r2SCAN+rVV10 predicts that the etch step (*O)SiF3 + HF(g) + H2O(g) → *OH + H2O(g) + SiF4(g) (HF breaking the last Si-O back bond, with H2O as the proton's relay; once the site has reacted with 2 HF) on a-SiO₂ with a free-OH surface coverage of 1.4 groups/nm² (four-coordinate Si site, Si-F = 1.56/1.57/1.58 Å and Si-O = 1.59 Å in the initial state, 1.59 Å bond dissociates, 1.45 nm² periodic cell) (remark: a lower adsorbed state, with the proton already passed, may exist; one patch of a glass that a learned potential made; one site of one small amorphous model; the saddle covers only a later part of the step; the surface is metastable, as it has a lower form) has a zero-point correction to the activation barrier (from the adsorbed state) of -0.09 eV.

LAK on r2SCAN geometries gives an O atom (neighbours Zn at 1.96 Å (which has 4 O), Zn at 1.98 Å (4 O), In at 2.05 Å (4 O); 2.93 Å from the defect) at an O vacancy (charge +2; the missing O was bonded to 1 In and 2 Zn; nearest metals Zn at 1.9 Å, Zn at 2.3 Å, In at 2.4 Å, Zn at 3.3 Å and In at 3.3 Å) in amorphous InGaZnO4 (cooled at 270 K/ps) (remark: such values missed their lab check; a learned potential made the glass; the sign means little, as η is near 1) a quadrupole coupling C_Q of ¹⁷O of 3.77 MHz and a field-gradient asymmetry η of 0.96.